## wurtzite beryllium monoxide (P6_3mc, hexagonal), Ta_Be defect
G₀W₀@r2SCAN + r2SCAN relaxation energies results
remark: spin-orbit coupling matters here, and is left out; less sure for a partly filled d or f shell; an unsure finite-size correction; a charge may not be stable; the host's gap may be too narrow; not converged with the cell's size; not checked against measurements
(3-/2-) level relative to the valence band maximum: 9.01 eV

## Ta substitution for Si at the (114)[1-10] symmetric tilt GB in C11b-type WSi2, substitutional at the most open Si site, one solute per 0.82 nm²
DFT-r2SCAN results
remark: not checked against measurements
segregation energy E_seg (zero: solute substituting in bulk WSi2, negative: bound): -2.02 eV

## 4H-carborundum (P6_3mc, hexagonal), (C_Si–F_C) defect complex, 4H polytype, charge 0, spin 1/2, on the hexagonal site of Si and the quasi-cubic site of C, about Cs symmetry, nucleus: F with 1 Si at 1.62 Å, part of the defect, 2.4 Å from the atom with the most spin
PBEsol on HSE06 geometries results
remark: in a test radical the isotropic part was over 25% off the all-electron value
isotropic ¹⁹F hyperfine coupling constant: 28.9 MHz
anisotropic hf coupling A_aniso of ¹⁹F (A∥ = A_iso + 2A_aniso): 12.4 MHz

## clean Ir(111), ordered monolayer of the amine C8H19N (R-NH2 → RNH2*, R = octyl), coverage 4.49 molecules nm⁻², 2 per surface cell
BEEF-vdW on rev-vdW-DF2 geometries results
remark: not checked against measurements
substrate work function before coating: 5.72 eV

## reaction [MoO(OH)3(H2O)] + C6H6O2 ⇌ [MoO(C6H4O2)(OH)(H2O)] + 2 H2O in aqueous solution, ligand, in any protonation state: catecholate
r2SCAN-D4/SMD//B3LYP-D4 with no outer waters results
remark: not checked against measurements, and ωB97M-V/SMD's mean absolute error on binding constants is 9.3 log units
log K at 25 °C: 4.9

## an extra Rh atom in amorphous SiOₓ with x = 1.5, charge -1, Fermi level at mid-gap, mean over cells' lowest sites
DD-PBE0 on r2SCAN geometries results
remark: not checked against measurements; the glass is a bond-switching model
solution energy (atomic Rh reference): -2.30 eV

## a-SiO2 with an areal fluorine density of 4.1×10¹⁴ cm⁻², ligand transfer F* + AlCl3 → Cl* + AlFCl2, which hands Cl to a top Si atom (originally bonded to 3 O and 1 F), surface unit cell of 1.45 nm²
transition-state theory on ωB97M-V//r2SCAN+rVV10 results
remark: r2SCAN+rVV10 missed its lab check on barriers; a higher saddle may lie on the way; one patch of a glass that a learned potential made; the products lie above the transition state; the surface is metastable, as it has a lower form
lg(r/s⁻¹) per free surface site at 150 °C, starting from the gas at a pressure of 1 Torr: -2.4
lg(r/s⁻¹) per free surface site at 250 °C, starting from the gas at a pressure of 1 Torr: -1.8
lg(r/s⁻¹) per free surface site at 350 °C, starting from the gas at a pressure of 1 Torr: -1.3
common logarithm of the elementary-step rate constant in s⁻¹ at 150 °C, referenced to the adsorbed state: -0.8
common logarithm of the elementary-step rate constant in s⁻¹ at 250 °C, referenced to the adsorbed state: 1.7
common logarithm of the elementary-step rate constant in s⁻¹ at 350 °C, referenced to the adsorbed state: 3.4

## diffusion of the interstitial N along the coincidence interface of Al3Sc(111) with two sheets of graphene, near-coincidence match of 3:16 surface cells, in-plane rotation 30°, misfit accommodated by straining graphene 1.8% and 1.8%
r2SCAN+rVV10 results
remark: the same calculation in r2SCAN missed its lab check; an idealized interface
activation energy for migration along [10-1]: 0.94 eV
activation energy for migration along [-12-1]: 0.94 eV
migration barrier along the easiest direction, referenced to bulk: -0.15 eV
migration barrier in the easiest direction minus the bulk's, plus the segregation energy: -0.77 eV

## LiF(100), reaction Li(NH2)* → Li vacancy + Li(NH2)(g) at a top Li atom (originally bonded to 5 F), 1.18 nm² cell
rev-vdW-DF2//r2SCAN+rVV10 results
remark: not checked against measurements
etch product desorption energy: 3.13 eV

## N2 adsorbed on Ru(0001) precovered with trimethylenemethane at 2.9 per nm², 1.02 nm² cell, tmm: trimethylenemethane
optB88-vdW//rev-vdW-DF2 results
remark: the same calculation in rev-vdW-DF2 missed its lab check on clean surfaces
surface binding energy of the adsorbate, Eb (negative if bound): -0.39 eV
adsorption energy difference from the bare surface (positive if weaker): 0.34 eV

## hydroxylated bixbyite Y2O3(111) surface with a bridging OH density of 3.1 nm⁻², reaction O-H* + Ti(NMe2)4 → O-Ti(NMe2)3* + HNMe2 (first ligand exchange), surface cell area 1.94 nm²
r2SCAN+rVV10 results
ZPE contribution to the saddle-point energy relative to the separated reactants: -0.08 eV
change in zero-point energy from the separated reactants to the separated products: 0.03 eV

## wurtzite GaN (P63mc), Ca on Ga's site next to Si on Ga's site, charge 0, atom: Ca with 4 N at 2.21 to 2.26 Å, part of the defect
DFT-r2SCAN results
ground-state partial charge on calcium from Bader analysis: 1.43 e